Crystal, Space group, Case, Method, Result
Au4 O4 V1, I4̄2m, -, PET-OMat-S (machine-learned potential), bulk modulus 93 GPa
O6 Pb2 Sn1 Ti1, Pmm2, -0.5% [100] uniaxial strain, DFT (PBE), harmonic average of the effective mass of holes over crystal directions 0.636 m_0; E_strain 0.058 meV per atom; tension-positive uniaxial stress -0.211 GPa